Computed values

## Ca2AuCuP2 in P-6m2, Mn substituting for Au, 1 in 4
DFT-r2SCAN results
DOS within ~0.4 eV of E$_{F}$: 0.248 states/eV per atom
spin polarisation in the vicinity of the Fermi level: -31.23 %
net magnetic moment of the simulation cell (spin only): 3.822 μB
largest atomic spin magnetic moment: 3.316 μB

## ZrNi$_{2}$Si$_{2}$ in I4/mmm, Ge$_\text{Ni}$ defect, on 1 of 10 sublattice sites
optB86b-vdW results
DOS within ~0.4 eV of E$_{F}$: 0.451 states/eV per atom